First-principles data

SnNiAg₂ (Pmmn)
functional: GGA-PBEsol
ΔEf: 0.0 eV atom⁻¹

Rb2BaZnF6 (P4/mmm)
functional: GGA-PBE
ΔEf: -2.8 eV atom⁻¹

Sn₅C₃Ge₂ (R3m)
functional: PET-OMAD-S (machine-learned potential)
ΔEf: 0.6 eV atom⁻¹

AgCuRu (I4mm)
functional: PET-OMAD-S (machine-learned potential)
ΔEf: 0.4 eV atom⁻¹

CaSrSn2O6 (P4/mmm)
functional: DFT-LDA
ΔEf: -2.5 eV atom⁻¹

ScBN₂ (Cm)
functional: MACE-MPA-0 (machine-learned potential)
remark: doubtful: it includes the strain energy of another functional's geometry
ΔEf: -0.7 eV atom⁻¹

TlFe3O6 (P2/c)
functional: PBE+U
ΔEf: -1.4 eV atom⁻¹

CdCa₃F₈ (Pm3̄m)
functional: GGA-PBE
ΔEf: -3.5 eV atom⁻¹

Sn₂InCuP₄ (I4̄)
functional: PET-MAD-S 1.6 (machine-learned potential)
ΔEf: -0.2 eV atom⁻¹

PtNiGeSi (Pm)
functional: SCAN
remark: doubtful: it includes the strain energy of another functional's geometry
ΔEf: -0.4 eV atom⁻¹

Zn8S5Se3 (P3m1)
functional: MACE-MPA-0 (machine-learned potential)
ΔEf: -0.8 eV atom⁻¹

Ge5HfN8 (I-4)
functional: DFT-LDA
remark: doubtful
ΔEf: -0.5 eV atom⁻¹